Simulation summary

Calculations on a neutral C vacancy in Zr4C2SiSn (space group P-6m2) (32-atom cell, from the pure elements) with HSE (remark: doubtful: it includes the strain energy of another functional's geometry) yield a formation enthalpy of 3.32 eV.